Calculated properties

With PBEsol on rescaled r2SCAN geometries, we obtain for an additional F atom in a-Ti47N33O20 (avg. over cells, w/o ZPE) (remark: not checked against measurements; a site's energy may be too low, if the glass itself settled; a most stable site has a host atom moved to another place, and a lower one may have been missed; the glass itself settled at a site, which makes this unsure; the glass itself settled at a saddle, which makes this unsure; a cell of the glass isn't fully settled; the settled glass's own saddles weren't calculated, which makes the barrier unsure; for H in metallic glasses such barriers are mostly above the measured ones; a learned potential made the glass) an Ea for diffusion of 2.76 eV. Calculations on an extra Ar atom in amorphous Ru50Ta50 (in one cell, at the highest saddle of the easiest endless path, with nearby atoms Ru 2.32, Ta 2.34, Ru 2.39, Ta 2.70 Å away, without zero-point energy) with RPBE on rescaled r2SCAN geometries (remark: not checked against measurements; a most stable site has a host atom moved to another place, and a lower one may have been missed; for H in metallic glasses such barriers are mostly above the measured ones; a learned potential made the glass) yield an Ea for diffusion of 2.39 eV. Calculations on an extra O atom in amorphous Hf41Si11N48 (in one cell, at the highest saddle of the easiest endless path, with nearby atoms Si 1.90, Hf 2.02, Hf 2.15 Å away, without zero-point energy) with RPBE on rescaled r2SCAN geometries (remark: not checked against measurements; the glass itself settled at a saddle, which makes this unsure; a most stable site has a host atom moved to another place, and a lower one may have been missed; for H in metallic glasses such barriers are mostly above the measured ones; a learned potential made the glass) yield an Ea for diffusion of 2.66 eV. Calculations on an additional F atom in a-Ti42C17N41 (one supercell, highest-energy transition state of the easiest percolating path, with Ti atoms at 1.99, 2.03 and 2.50 Å, ZPE not included) with PBEsol on rescaled r2SCAN geometries (remark: not checked against measurements; a site's energy may be too low, if the glass itself settled; a cell of the glass isn't fully settled; the settled glass's own saddles weren't calculated, which makes the barrier unsure; a most stable site has a host atom moved to another place, and a lower one may have been missed; for H in metallic glasses such barriers are mostly above the measured ones; a learned potential made the glass) yield an Ea for diffusion of 3.28 eV. With RPBE on rescaled r2SCAN geometries, we obtain for an extra C atom in amorphous WN (in one cell, at the highest saddle of the easiest endless path, with nearby atoms N 1.37, W 2.01, W 2.02, W 2.32 Å away, without zero-point energy) (remark: not checked against measurements; a most stable site has a host atom moved to another place, and a lower one may have been missed; a lower path may have been missed; for H in metallic glasses such barriers are mostly above the measured ones; a learned potential made the glass) an Ea for diffusion of 3.20 eV. With PBEsol on rescaled r2SCAN geometries, we obtain for an additional C atom in a-Mo2C (one supercell, at the highest saddle point of the lowest-barrier percolating path, neighbors C 1.41, Mo 2.02, Mo 2.11, Mo 2.22, Mo 2.32, Mo 2.46 Å, no zero-point energy) (remark: not checked against measurements; a most stable site has a host atom moved to another place, and a lower one may have been missed; exchange with the host's own atoms wasn't searched, and may be easier; for H in metallic glasses such barriers are mostly above the measured ones; a learned potential made the glass) an Ea for diffusion of 2.94 eV. With PBEsol on rescaled r2SCAN geometries, we obtain for an additional C atom in a-Ru72B28 (avg. over cells, w/o ZPE) (remark: not checked against measurements; a site's energy may be too low, if the glass itself settled; a most stable site has a host atom moved to another place, and a lower one may have been missed; for H in metallic glasses such barriers are mostly above the measured ones; a learned potential made the glass) an Ea for diffusion of 1.75 eV. With RPBE on rescaled r2SCAN geometries, we obtain for an additional N atom in a-Ta50N32O18 (one model cell, bottleneck saddle of the easiest infinite path, saddle neighbours Ta 1.98/2.03/2.08/2.13 Å, ZPE not included) (remark: not checked against measurements; a most stable site has a host atom moved to another place, and a lower one may have been missed; an unconverged hop may be higher; exchange with the host's own atoms wasn't searched, and may be easier; for H in metallic glasses such barriers are mostly above the measured ones; a learned potential made the glass) an Ea for diffusion of 2.13 eV.